Computed values

* Zr₄CSb₂As(112̄0) slab [P3̄m1, No. 164], 5.4 Å thick: PET-OMAD-S (machine-learned potential) γ_surf 1.66 J m⁻²